DFT results

[r2SCAN+rVV10] TlYTe4 (P4/nbm, No. 125), face: (0 0 1): area-weighted mean surface energy from the Wulff construction = 0.41 J m⁻², Wulff area fraction of the main facet family = 37 %, Wulff shape flatness = 1.55, crystal elongation from the Wulff construction = 1, sphericity Ψ of the equilibrium particle shape = 0.89, formation energy E_f of 5 nm NPs = -0.708 eV per atom
[DFT-r2SCAN] UMg2Rh2 (I4/mmm), face: (0 0 1): area-weighted mean surface energy from the Wulff construction = 0.97 J m⁻², Wulff area fraction of the main facet family = 37 %, Wulff shape flatness = 1.65, crystal elongation from the Wulff construction = 1, formation energy E_f of 5 nm NPs = -0.326 eV per atom, contribution of {001} to the surface area of the equilibrium crystal shape (ECS) = 37 %
[DFT-r2SCAN] NaNbO2 (P63/mmc, No. 194): area-weighted mean surface energy from the Wulff construction = 1.49 J m⁻², Wulff area fraction of the main facet family = 36 %, Wulff shape flatness = 1.29, crystal elongation from the Wulff construction = 1, sphericity Ψ of the equilibrium particle shape = 0.88, formation energy E_f of 5 nm NPs = -2.329 eV per atom
[DFT-r2SCAN] tetragonal barium cyanamide: area-weighted mean surface energy from the Wulff construction = 0.54 J m⁻², Wulff area fraction of the main facet family = 68 %, Wulff shape flatness = 1.29, crystal elongation from the Wulff construction = 1, sphericity Ψ of the equilibrium particle shape = 0.91, formation energy E_f of 5 nm NPs = -0.868 eV per atom
[DFT-r2SCAN] Mg2Ir5B2As (P4/mbm, No. 127): area-weighted mean surface energy from the Wulff construction = 1.35 J m⁻², Wulff area fraction of the main facet family = 62 %, Wulff shape flatness = 1, crystal elongation from the Wulff construction = 1.44, sphericity Ψ of the equilibrium particle shape = 0.88, formation energy E_f of 5 nm NPs = -0.313 eV per atom
[DFT-r2SCAN] K2NiF4-type K2MgF4: area-weighted mean surface energy from the Wulff construction = 0.37 J m⁻², Wulff area fraction of the main facet family = 53 %, Wulff shape flatness = 2.05, crystal elongation from the Wulff construction = 1, sphericity Ψ of the equilibrium particle shape = 0.79, formation energy E_f of 5 nm NPs = -3.346 eV per atom
[DFT-PBEsol] neodymium arsenate (NdAsO4) (I41/amd, No. 141): area-weighted mean surface energy from the Wulff construction = 0.73 J m⁻², Wulff area fraction of the main facet family = 67 %, Wulff shape flatness = 1, crystal elongation from the Wulff construction = 1.86, sphericity Ψ of the equilibrium particle shape = 0.83, formation energy E_f of 5 nm NPs = -2.301 eV per atom
[r2SCAN+rVV10] SrScSb (I4/mmm), face: (0 0 1): area-weighted mean surface energy from the Wulff construction = 0.69 J m⁻², Wulff area fraction of the main facet family = 45 %, Wulff shape flatness = 1.65, crystal elongation from the Wulff construction = 1, formation energy E_f of 5 nm NPs = -0.815 eV per atom, contribution of {001} to the surface area of the equilibrium crystal shape (ECS) = 38 %
[DFT-r2SCAN] SrZnOSe (P63mc): area-weighted mean surface energy from the Wulff construction = 0.65 J m⁻², Wulff shape flatness = 1, formation energy E_f of 5 nm NPs = -1.883 eV per atom
[DFT-r2SCAN] NdThP3Se (P21/m, No. 11): area-weighted mean surface energy from the Wulff construction = 0.59 J m⁻², Wulff area fraction of the main facet family = 49 %, Wulff shape flatness = 2.01, crystal elongation from the Wulff construction = 1.12, sphericity Ψ of the equilibrium particle shape = 0.78, formation energy E_f of 5 nm NPs = -1.340 eV per atom
[DFT-r2SCAN] barium zinc tungstate (Ba2ZnWO6) (Fm-3m, No. 225): area-weighted mean surface energy from the Wulff construction = 0.98 J m⁻², Wulff area fraction of the main facet family = 67 %, Wulff shape flatness = 1, crystal elongation from the Wulff construction = 1, sphericity Ψ of the equilibrium particle shape = 0.94, formation energy E_f of 5 nm NPs = -2.600 eV per atom
[DFT-r2SCAN] tetragonal LaVO4 (I41/amd): area-weighted mean surface energy from the Wulff construction = 0.65 J m⁻², Wulff area fraction of the main facet family = 69 %, Wulff shape flatness = 1, crystal elongation from the Wulff construction = 1.88, sphericity Ψ of the equilibrium particle shape = 0.83, formation energy E_f of 5 nm NPs = -3.197 eV per atom
[DFT-r2SCAN] Ca2IrGaC6 (P-6m2): area-weighted mean surface energy from the Wulff construction = 0.87 J m⁻², Wulff area fraction of the main facet family = 62 %, Wulff shape flatness = 5.18, crystal elongation from the Wulff construction = 1, formation energy E_f of 5 nm NPs = -0.155 eV per atom
[DFT-r2SCAN] LaOS (Cmce, No. 64): area-weighted mean surface energy from the Wulff construction = 0.73 J m⁻², Wulff area fraction of the main facet family = 63 %, Wulff shape flatness = 1.36, crystal elongation from the Wulff construction = 1, sphericity Ψ of the equilibrium particle shape = 0.91, formation energy E_f of 5 nm NPs = -2.782 eV per atom
[DFT-r2SCAN] Zr2As3Se (P4/nmm, No. 129): area-weighted mean surface energy from the Wulff construction = 0.50 J m⁻², Wulff area fraction of the main facet family = 56 %, Wulff shape flatness = 2.84, crystal elongation from the Wulff construction = 1, sphericity Ψ of the equilibrium particle shape = 0.76, formation energy E_f of 5 nm NPs = -0.974 eV per atom
[DFT-r2SCAN] cubic double perovskite BYNO: area-weighted mean surface energy from the Wulff construction = 1.20 J m⁻², Wulff shape flatness = 1, crystal elongation from the Wulff construction = 1, sphericity Ψ of the equilibrium particle shape = 0.92, formation energy E_f of 5 nm NPs = -3.247 eV per atom
[DFT-r2SCAN] Si2P2S (P42/mnm, No. 136): area-weighted mean surface energy from the Wulff construction = 0.55 J m⁻², Wulff area fraction of the main facet family = 45 %, Wulff shape flatness = 1.34, crystal elongation from the Wulff construction = 1, sphericity Ψ of the equilibrium particle shape = 0.91, formation energy E_f of 5 nm NPs = -0.183 eV per atom
[DFT-r2SCAN] Na2ThAs2 (P-3m1, No. 164), face: (0 0 1): area-weighted mean surface energy from the Wulff construction = 0.38 J m⁻², Wulff area fraction of the main facet family = 50 %, Wulff shape flatness = 2.38, crystal elongation from the Wulff construction = 1, sphericity Ψ of the equilibrium particle shape = 0.75, formation energy E_f of 5 nm NPs = -0.955 eV per atom
[DFT-r2SCAN] PbZrMo2S6 (P63/mcm, No. 193): area-weighted mean surface energy from the Wulff construction = 0.49 J m⁻², Wulff area fraction of the main facet family = 57 %, Wulff shape flatness = 3.68, crystal elongation from the Wulff construction = 1, sphericity Ψ of the equilibrium particle shape = 0.71, formation energy E_f of 5 nm NPs = -0.993 eV per atom
[DFT-r2SCAN] PtRhF5 (P2/c, No. 13): area-weighted mean surface energy from the Wulff construction = 0.77 J m⁻²
[DFT-r2SCAN] FePS (P21/c, No. 14): area-weighted mean surface energy from the Wulff construction = 1.26 J m⁻², Wulff area fraction of the main facet family = 42 %, Wulff shape flatness = 1.56, crystal elongation from the Wulff construction = 1.13, sphericity Ψ of the equilibrium particle shape = 0.83, formation energy E_f of 5 nm NPs = -0.348 eV per atom
[DFT-r2SCAN] LaEr2S3F3 (P4/nmm, No. 129): area-weighted mean surface energy from the Wulff construction = 0.55 J m⁻², Wulff area fraction of the main facet family = 46 %, Wulff shape flatness = 1.8, crystal elongation from the Wulff construction = 1, sphericity Ψ of the equilibrium particle shape = 0.86, formation energy E_f of 5 nm NPs = -3.280 eV per atom
[DFT-r2SCAN] NpOSe (P4/nmm, No. 129): area-weighted mean surface energy from the Wulff construction = 0.60 J m⁻², Wulff area fraction of the main facet family = 62 %, crystal elongation from the Wulff construction = 1
[DFT-r2SCAN] Ca3NdNi4 (R-3m): area-weighted mean surface energy from the Wulff construction = 0.72 J m⁻², Wulff area fraction of the main facet family = 40 %, Wulff shape flatness = 2.3, crystal elongation from the Wulff construction = 1
[DFT-r2SCAN] SrSm4S5F5 (I4/mmm, No. 139): area-weighted mean surface energy from the Wulff construction = 0.79 J m⁻², Wulff area fraction of the main facet family = 50 %, Wulff shape flatness = 1.31, crystal elongation from the Wulff construction = 1, sphericity Ψ of the equilibrium particle shape = 0.90, formation energy E_f of 5 nm NPs = -3.162 eV per atom
[DFT-r2SCAN] PaCF (R-3m, No. 166): area-weighted mean surface energy from the Wulff construction = 0.73 J m⁻², Wulff area fraction of the main facet family = 55 %, Wulff shape flatness = 2.51, crystal elongation from the Wulff construction = 1, formation energy E_f of 5 nm NPs = -1.923 eV per atom
[r2SCAN+rVV10] K2BaSnTe4 (I-42m, No. 121), face: (0 0 1): area-weighted mean surface energy from the Wulff construction = 0.39 J m⁻², Wulff area fraction of the main facet family = 33 %, Wulff shape flatness = 1, crystal elongation from the Wulff construction = 1.36, sphericity Ψ of the equilibrium particle shape = 0.94, formation energy E_f of 5 nm NPs = -1.042 eV per atom
[r2SCAN+rVV10] Ba2Pt2BCl2 (I4/mmm, No. 139), face: (0 0 1): area-weighted mean surface energy from the Wulff construction = 0.54 J m⁻², Wulff area fraction of the main facet family = 57 %, Wulff shape flatness = 2.78, crystal elongation from the Wulff construction = 1, formation energy E_f of 5 nm NPs = -1.531 eV per atom, contribution of {001} to the surface area of the equilibrium crystal shape (ECS) = 57 %
[DFT-r2SCAN] Ti3Hg2C2 (R-3m, No. 166): area-weighted mean surface energy from the Wulff construction = 1.29 J m⁻², Wulff area fraction of the main facet family = 33 %, Wulff shape flatness = 1.58, crystal elongation from the Wulff construction = 1, sphericity Ψ of the equilibrium particle shape = 0.84, formation energy E_f of 5 nm NPs = -0.541 eV per atom
[DFT-r2SCAN] BaPuN2 (R-3m): area-weighted mean surface energy from the Wulff construction = 0.53 J m⁻², Wulff shape flatness = 1, crystal elongation from the Wulff construction = 1.04, formation energy E_f of 5 nm NPs = -1.089 eV per atom
[DFT-r2SCAN] LaTi3SnSb3 (Fmmm, No. 69): area-weighted mean surface energy from the Wulff construction = 0.72 J m⁻², Wulff area fraction of the main facet family = 54 %, Wulff shape flatness = 2.51, crystal elongation from the Wulff construction = 1.03, sphericity Ψ of the equilibrium particle shape = 0.79, formation energy E_f of 5 nm NPs = -0.597 eV per atom
[DFT-r2SCAN] Sm9S8F11 (Imm2, No. 44): area-weighted mean surface energy from the Wulff construction = 0.52 J m⁻², Wulff area fraction of the main facet family = 60 %